Task: estimate the PBE result for Mn4Co11Si5 (space group R-3m).
Answer: calculated lowest unoccupied minus highest occupied band energy on the Brillouin-zone sampling grid (can exceed the band gap, 0 if smaller than 0.1 eV) 0.00 eV

Task: estimate the PBE result for Ca3Mn3SiGe2 (space group P63/mmc).
Answer: calculated lowest unoccupied minus highest occupied band energy on the Brillouin-zone sampling grid (can exceed the band gap, 0 if smaller than 0.1 eV) 0.00 eV

Task: estimate the PBE result for Ho2Mn4Tl5 (space group P21/m) (remark: 4f levels left out).
Answer: calculated lowest unoccupied minus highest occupied band energy on the Brillouin-zone sampling grid (can exceed the band gap, 0 if smaller than 0.1 eV) 0.00 eV

Task: estimate the PBE+U result for NaLaMn2F8 (space group I422).
Answer: calculated lowest unoccupied minus highest occupied band energy on the Brillouin-zone sampling grid (can exceed the band gap, 0 if smaller than 0.1 eV) 4.16 eV

Task: estimate the r2SCAN result for BaVSi3O9 (space group Cc).
Answer: calculated lowest unoccupied minus highest occupied band energy on the Brillouin-zone sampling grid (can exceed the band gap, 0 if smaller than 0.1 eV) 0.69 eV

Q: What does PBE+U give for Gd2Fe12P7 (space group P-6)?
A: The calculated lowest unoccupied minus highest occupied band energy on the Brillouin-zone sampling grid (can exceed the band gap, 0 if smaller than 0.1 eV) is 0.00 eV.

Q: What does PBE+U give for RbK2MnF5 (space group P4/mbm)?
A: The calculated lowest unoccupied minus highest occupied band energy on the Brillouin-zone sampling grid (can exceed the band gap, 0 if smaller than 0.1 eV) is 2.54 eV.

Task: estimate the PBE result for Zr9CoNi6In14 (space group Fm-3m).
Answer: calculated lowest unoccupied minus highest occupied band energy on the Brillouin-zone sampling grid (can exceed the band gap, 0 if smaller than 0.1 eV) 0.00 eV

Q: What does PBE give for La11Ni4In9 (space group Cmmm)?
A: The calculated lowest unoccupied minus highest occupied band energy on the Brillouin-zone sampling grid (can exceed the band gap, 0 if smaller than 0.1 eV) is 0.00 eV.

Task: estimate the PBE result for Mn2Rh3C4 (space group P63/mmc).
Answer: calculated lowest unoccupied minus highest occupied band energy on the Brillouin-zone sampling grid (can exceed the band gap, 0 if smaller than 0.1 eV) 0.00 eV

Q: What does PBE+U give for BaSr2Cr2O7 (space group I4/mmm)?
A: The calculated lowest unoccupied minus highest occupied band energy on the Brillouin-zone sampling grid (can exceed the band gap, 0 if smaller than 0.1 eV) is 0.00 eV.

Task: estimate the r2SCAN result for Ca3RuFeO6 (space group R-3c).
Answer: calculated lowest unoccupied minus highest occupied band energy on the Brillouin-zone sampling grid (can exceed the band gap, 0 if smaller than 0.1 eV) 0.00 eV

Q: What does PBE+U give for Ni11Zn2O13 (space group Immm)?
A: The calculated lowest unoccupied minus highest occupied band energy on the Brillouin-zone sampling grid (can exceed the band gap, 0 if smaller than 0.1 eV) is 2.30 eV.

Task: estimate the PBE result for Dy2Ni2P3 (space group Cmcm) (remark: 4f levels left out).
Answer: calculated lowest unoccupied minus highest occupied band energy on the Brillouin-zone sampling grid (can exceed the band gap, 0 if smaller than 0.1 eV) 0.00 eV

Q: What does PBE give for HfVCo7 (space group Cmme)?
A: The calculated lowest unoccupied minus highest occupied band energy on the Brillouin-zone sampling grid (can exceed the band gap, 0 if smaller than 0.1 eV) is 0.00 eV.

Q: What does PBE+U give for Na3Cr2CoO6 (space group C2/m)?
A: The calculated lowest unoccupied minus highest occupied band energy on the Brillouin-zone sampling grid (can exceed the band gap, 0 if smaller than 0.1 eV) is 2.32 eV.